formula, space group, theory, "⟨d_NN⟩ (Na site, 6-fold coordination) [angstrom]"
ClF₂Na, C2/m, PBEsol, 2.358